RPBE predicts that the (0001) surface of PbY3Bi4Te12 (R3m) has an adsorption energy of CO by RPBE of -0.01 eV, an adsorption energy of COOH by RPBE of 0.01 eV and an adsorption energy of CO less that of COOH by RPBE of -0.02 eV.

RPBE gives the (001) AsGeHf2IrSc surface (Pmmn, no. 59) (slab: large) an adsorption energy of CO by RPBE of -0.54 eV.

RPBE predicts that the (010) orthorhombic PtSi surface (slab: large) has an adsorption energy of CO by RPBE of -0.61 eV.

RPBE predicts that the (0001) C3Te6Zr7 surface (P-31m, no. 162) has an adsorption energy of CO by RPBE of -1.20 eV.